DFT results

The coherent twin boundary on (10-12) in Ti (P63/mmc) was studied in LDA on r2SCAN geometries (remark: not checked against measurements), where its planar fault energy equals 322 mJ/m².
pseudomorphic Ni on clean Ti-terminated TiN(111) was studied in rev-vdW-DF2 (remark: the same calculation in r2SCAN+rVV10 missed its lab check on wetting; the slab's magnetism may be an artefact), where its formation energy per atom of monolayer 1 relative to the unstrained bulk metal (negative = wetting) equals -0.27 eV, its energy per atom to add ML 2, referenced to strain-free bulk metal equals 0.81 eV, its energy per atom to add ML 3, referenced to strain-free bulk metal equals 0.40 eV and its Δγ for the first monolayer, bulk-metal reference equals -0.57 J/m².
Within r2SCAN+rVV10//rev-vdW-DF2, a layer of Cl adatoms on the Si-terminated C49-TiSi$_{2}$(021) surface (a < c < b setting) (slab area 1.36 × 10⁻¹⁴ cm² per cell) (remark: not checked against measurements; the surface itself rearranges) is found to have a mean energy of formation per adsorbate from Cl$_{2}$(g) at 8.8 per nm² of -2.21 eV.
Within GGA-PBEsol, a 3-atom Ru cluster on bare monoclinic HfO2(-111) (lowest form found, unreacted with the surface) (remark: the same calculation in r2SCAN+rVV10 missed its lab check; rests on an intact structure that is metastable against reacting with the surface; the flat form isn't level) is found to have a −E$_{form}$ per atom of the adsorbed cluster, relative to isolated adatoms (positive = stable) of 1.20 eV and an adatom detachment energy (one atom, final state an isolated adatom) of 1.98 eV.
layered hexagonal (held flat) GaN with B on 16.7% of the cation sites (clamped to the wurtzite phase's (0001) plane at 0% biaxial strain, one quasi-random Ga40B8N48 cell) was studied in r²SCAN (remark: not checked against measurements), where its relative energy (wurtzite film = 0) equals 395.9 meV per formula unit.
Within harmonic transition-state theory on RPBE//rev-vdW-DF2, the reaction Al(acac)(CH3)2* → Al(CH3)2* + acac* on Ru(0001) (acac: acetylacetonate) (remark: a pose with a barely broken bond is lower; only an estimate, as no saddle converged; further bonds break past the saddle; the reactant is unbound in this method, so this means little) is found to have a log10(k$_{1}$/s⁻¹), forward step, T = 200 °C of 4.8, a log10(k$_{1}$/s⁻¹), forward step, T = 300 °C of 6.5 and a log10(k$_{1}$/s⁻¹), forward step, T = 400 °C of 7.7.
Within rev-vdW-DF2, the reaction Al(CH3CH(CH2)CH3)F* → AlF* + CH3CH(CH2)CH3* on Al/Ni-terminated NiAl(110) (remark: this method missed its lab check) is found to have an activation energy (E$_{a}$) relative to the adsorbed reactant state of 0.82 eV.
Within r²SCAN, a Si dangling bond (backed by two O and one Si) near the interface of SiO2 on Si(110) (1.4 Å into the amorphous SiO2 from interface 1, total charge -1, reaction: Si-H + H in a bond of the channel → bare Si + H2) (remark: one path at one site in one model; the bonds that change differ from those named; the same calculation in HSE06 missed its lab check) is found to have an energy of the initial state relative to the neutral dangling bond alone, H2 in the gas and an electron at the conduction edge of Si of -0.21 eV and an energy of the transition state relative to the neutral dangling bond alone, H2 in the gas and an electron at the conduction edge of Si of 1.48 eV.